| compound | space group | theory | result |
|---|---|---|---|
| NiCrV4O12 | P1 | r2SCAN+U | electrons per atom (filled shells, Ni 3d) 8.1; band centre from the valence band top (filled shells, Ni 3d) -4.41 eV; electrons per atom (filled shells, Cr 3d) 4.0; band centre from the valence band top (filled shells, Cr 3d) -3.68 eV; electrons per atom (filled shells, V 3d) 2.9; band centre from the valence band top (filled shells, V 3d) -5.47 eV |
| TiNiCuIn | F-43m | DFT-r2SCAN | electrons per atom (filled shells, In 5s) 1.2; band centre from the Fermi level (filled shells, In 5s) -6.83 eV; electrons per atom (filled shells, In 5p) 2.9; band centre from the Fermi level (filled shells, In 5p) -3.32 eV |
| LaZn2Al2 | I4/mmm | DFT-r2SCAN | electrons per atom (filled shells, La 5d) 2.6; band centre from the Fermi level (filled shells, La 5d) -2.02 eV; electrons per atom (filled shells, La 4f) 0.1; band centre from the Fermi level (filled shells, La 4f) -1.62 eV; electrons per atom (filled shells, Zn 3d) 9.9; band centre from the Fermi level (filled shells, Zn 3d) -7.52 eV |
| Th2(BO4)(PO4) | P21/c | DFT-r2SCAN | electrons per atom (filled shells, P 3p) 1.0; band centre from the valence band top (filled shells, P 3p) -5.33 eV; electrons per atom (filled shells, O 2p) 4.8; band centre from the valence band top (filled shells, O 2p) -2.62 eV |
| KU(PO4)2 | R-3 | r2SCAN+U | electrons per atom (filled shells, P 3p) 1.1; band centre from the valence band top (filled shells, P 3p) -4.92 eV; electrons per atom (filled shells, O 2p) 4.8; band centre from the valence band top (filled shells, O 2p) -2.79 eV |
| Ca2Ni3Ga | P63/mmc | DFT-r2SCAN | electrons per atom (filled shells, Ni 3d) 9.0; band centre from the Fermi level (filled shells, Ni 3d) -1.62 eV; electrons per atom (filled shells, Ga 4s) 1.5; band centre from the Fermi level (filled shells, Ga 4s) -6.79 eV; electrons per atom (filled shells, Ga 4p) 2.8; band centre from the Fermi level (filled shells, Ga 4p) -2.85 eV |
| La8Ga2Ge | C2/m | DFT-r2SCAN | electrons per atom (filled shells, La 5d) 2.2; band centre from the Fermi level (filled shells, La 5d) -1.27 eV; electrons per atom (filled shells, La 4f) 0.1; band centre from the Fermi level (filled shells, La 4f) -0.90 eV; electrons per atom (filled shells, Ga 4s) 1.2; band centre from the Fermi level (filled shells, Ga 4s) -5.83 eV |
| Hf2Pt2CuZn | Ibam | DFT-r2SCAN | electrons per atom (filled shells, Hf 5d) 3.0; band centre from the Fermi level (filled shells, Hf 5d) -3.02 eV; electrons per atom (filled shells, Pt 5d) 8.9; band centre from the Fermi level (filled shells, Pt 5d) -4.29 eV; electrons per atom (filled shells, Cu 3d) 9.7; band centre from the Fermi level (filled shells, Cu 3d) -2.82 eV |
| K2MgWO2(PO4)2 | P41212 | DFT-r2SCAN | electrons per atom (filled shells, O 2p) 5.0; band centre from the valence band top (filled shells, O 2p) -2.48 eV |
| Ca2PaF11 | Ibam | DFT-r2SCAN | electrons per atom (filled shells, Pa 6d) 1.3; band centre from the valence band top (filled shells, Pa 6d) -2.48 eV; electrons per atom (filled shells, Pa 5f) 1.2; band centre from the valence band top (filled shells, Pa 5f) -1.55 eV; electrons per atom (filled shells, F 2p) 5.5; band centre from the valence band top (filled shells, F 2p) -1.45 eV |
| Ba2Au5Sn3 | Ibam | DFT-r2SCAN | electrons per atom (filled shells, Ba 5p) 6.0; band centre from the Fermi level (filled shells, Ba 5p) -13.71 eV; electrons per atom (filled shells, Au 5d) 9.7; band centre from the Fermi level (filled shells, Au 5d) -4.59 eV; electrons per atom (filled shells, Sn 5s) 1.7; band centre from the Fermi level (filled shells, Sn 5s) -7.37 eV |
| Ba9Nb2(N3)N9 | P-1 | DFT-r2SCAN | electrons per atom (filled shells, Ba 5p) 5.9; band centre from the valence band top (filled shells, Ba 5p) -12.48 eV; electrons per atom (filled shells, Nb 4d) 3.4; band centre from the valence band top (filled shells, Nb 4d) -2.39 eV; electrons per atom (filled shells, N 2p) 4.2; band centre from the valence band top (filled shells, N 2p) -1.86 eV |